Ni3FeB2 (C2) was studied in vdW-DF-cx, where its density of electronic states g(E) within roughly 0.4 eV on either side of the Fermi level equals 0.707 states/eV per atom, its spin polarisation near the Fermi level equals -24.44 % and its max. atomic spin moment ms equals 1.890 μ_B.
Within HSE06, the (11-20) surface of Ni3Cu (R-3m) (7.4 Å film) is found to have a total magnetic moment per atom of 0.62 μ_B/atom.
Within HISS, neutral Se_Te (site 1 of 3) in a sheet of Ga5InTe3Se3 (36-atom cell) is found to have an ionization potential of 6.07 eV.
The (11-20) surface of BaAgZn2 (R-3m) (4.5 Å film) was studied in HSE06, where its calculated energy gap equals 0.00 eV.
a PbMg2S3(11-20) slab (P-3m1) (7.6 Å film) was studied in HSE06, where its ionization potential equals 5.38 eV.
Within LDA, a NiRhMo2(110) slab (Pmmm) (6.6 Å film) is found to have a density of electronic states g(E) within roughly 0.2 eV on either side of the Fermi level of 1.175 states/eV per atom.
Within SevenNet-l3i5 (machine-learned potential), Cu_Ag (next to 3 Te) in Ag2Rb2SeTe (P-6m2) (1 in 8) is found to have an energy of substitution of 0.03 eV.
In8N5As3 (P3m1) was studied in r2SCAN+rVV10, where its density of electronic states g(E) within roughly 0.4 eV on either side of the Fermi level equals 0.086 states/eV per atom.